[PBEsol] Ta2W3 in R-3m, -4.5% uniaxial strain along [0001]: density of states within about 0.2 eV of the Fermi energy = 0.511 states/eV per atom, E_strained − E_unstrained = 37.14 meV per atom, uniaxial stress σ (positive in tension) = -17.01 GPa
[HSE06+D3(BJ)] C14H12N2S4 in P-1, at 4 GPa: calculated bandgap energy = 1.69 eV
[EAM (force field)] Ta6W in C2/m, +4.5% biaxial strain in the (010) plane: E_strained − E_unstrained = 55.65 meV per atom, average in-plane stress (tensile positive) = 11.12 GPa
[LDA] Ru2CoCu5 in P3m1: density of states within about 0.2 eV of the Fermi energy = 0.895 states/eV per atom, spin polarization ratio near the Fermi energy = -9.46 %, largest atomic spin magnetic moment = 1.025 μ_B